Calculated properties

With HSE06, we obtain for an N vacancy near the interface of Si3N4 on the polar faces of Al0.25Ga0.75N (0.8 Å into the Al0.25Ga0.75N from interface 2, the N face, (000-1), of Al0.25Ga0.75N against Si3N4, at a site bonded to 3 Ga + 1 Si) (remark: one site in one model; this method missed its lab check) a vertical transition level relative to the valence band maximum of Al0.25Ga0.75N, q = 0 → -1 of 3.85 eV, a relaxation energy after the vertical transition from charge 0 to -1 of 0.86 eV, a vertical transition level relative to the valence band maximum of Al0.25Ga0.75N, q = -1 → 0 of 2.16 eV, a relaxation energy after the vertical transition from charge -1 to 0 of 0.84 eV and an offset ΔQ of the potential energy minima in the configuration coordinate diagram, 0/-1 of 3.3 amu^½ Å.